GaAl$_3$N$_4$ (#12), biaxial ε$_∥$ = -2%, (001) plane / PBEsol / ΔE vs. the undeformed cell 12.63 meV per atom / mean in-plane stress (negative in compression) -12.13 GPa
MnIn (#191), +1% uniaxial strain parallel to [11-20] / MS1 / average DOS within approximately ±0.2 eV of the Fermi level 0.549 states/eV per atom / spin polarization near the Fermi level -49.02 % / maximum local spin moment 3.757 Bohr magnetons
TiPdGe (#189), biaxial ε$_∥$ = +2.4%, (0001) plane / LDA / computed band-gap energy 0.0 eV
w-aluminum nitride, under uniaxial strain of +1% in the [0001] direction, other dimensions fixed / SCAN+rVV10 / ΔE vs. the undeformed cell 1.132 meV per atom / σ$_{uniaxial}$ (tensile > 0) 3.921 GPa
Rb$_2$SeCl$_4$IBr (#107) / BLYP (remark: doubtful: the cell and its end members may not have kept one structure) / alloy formation enthalpy from the I4/mmm parent compounds Rb$_2$SeCl$_4$Br$_2$ and Rb$_2$SeCl$_4$I$_2$ 2.131 meV per atom
HfGe2TiO8 (Cmm2) / r2SCAN (remark: without LO-TO splitting) / highest-frequency Γ mode without LO–TO splitting 833 cm-1
Ta$_4$Zr$_2$C$_3$ (#156) / PBEsol (remark: without LO-TO splitting) / highest-frequency Γ mode without LO–TO splitting 640 cm-1
ZrMg$_2$Ga (#139) / r2SCAN / lowest ω$_{opt}$(Γ) (< 0 if imaginary) 102.4 cm-1
TiSeTe (#156), in the MnSeTe lattice / MS2 / average DOS within approximately ±0.2 eV of the Fermi level 0.382 states/eV per atom / ⟨v$_F$⟩ 2.780 10⁵ m/s
Sr$_2$ScO$_3$Cl (#129), -3% uniaxial strain parallel to [110] / r2SCAN / volume 17 Å3/atom
CaMgBiCl (#166) / PET-MAD-S 1.6+D3(BJ) (machine-learned potential) / volume 28 Å3/atom
chalcopyrite cadmium germanium arsenide, -1.5% uniaxial strain parallel to [110] / MACE-MPA-0+D3(BJ) (machine-learned potential) / lowest ω$_{opt}$(Γ) (< 0 if imaginary) 30.23 cm-1
Hf4InSnN2 (P-6m2) / HSEsol / average DOS within approximately ±0.2 eV of the Fermi level 0.320 states/eV per atom
In$_2$GaAsSb$_2$ (#115), under 8 GPa / HSE06 / volume 27 Å3/atom
Li$_2$Ba$_2$ZrS$_5$ (#12), biaxial ε$_∥$ = -1%, (001) plane / PBEsol / volume 22 Å3/atom
Ti$_2$NbMo$_3$N$_6$ (#146) / r2SCAN / average DOS within approximately ±0.4 eV of the Fermi level 0.342 states/eV per atom
In$_2$Ga$_2$AsP$_3$ (#5) / PBEsol / E$_{form}$ -0.3 eV per atom
BaMgS$_2$ (#63) / LDA / conduction-band effective mass 0.44 m0
KIrSe$_2$ (#166) / PBEsol / computed minimum direct energy gap 1.052 eV
InGa$_3$Al$_2$N$_6$ (#25) / PET-OMAD-S (machine-learned potential) / Debye temperature from elastic wave velocities 595.0 K
Ta$_5$V (#164) / r2SCAN (remark: doubtful) / average DOS within approximately ±0.2 eV of the Fermi level 1.304 states/eV per atom
W$_3$N$_2$ (#166) / PBEsol / computed band-gap energy 0.0 eV
Ba$_3$Hf$_2$TiP$_6$ (#12) / LDA (remark: doubtful: it includes the strain energy of another functional's geometry) / E$_{form}$ -1.1 eV per atom
Na$_2$LaScSeS$_3$ (#6), biaxial ε$_∥$ = +2%, (010) plane / r2SCAN / lowest ω$_{opt}$(Γ) (< 0 if imaginary) 58.86 cm-1 / relative permittivity ε$_r$ (electronic contribution, averaged over directions) 5.226 / long-wavelength refractive index n$_∞$ averaged over polarisation directions 2.286